Q: What does DD-RSH-CAM give for Si on In's site in ZnInGaO4 [R3m] (remark: a further charge may be stable; this method missed its lab check)?
A: The highest stable charge is 1 e and the lowest stable charge is 0.00 e.

Task: estimate the rev-vdW-DF2 result for CH₃ adsorbed on ethylbenzene-precovered Mo(110) (1.7 PhEt/nm²) (1.75 nm² cell, PhEt: ethylbenzene) (remark: the search may have missed a lower arrangement of the layer).
Answer: shortest bond from adsorbate C to surface Mo 2.29 Å and longest C-H bond length within the adsorbate 1.13 Å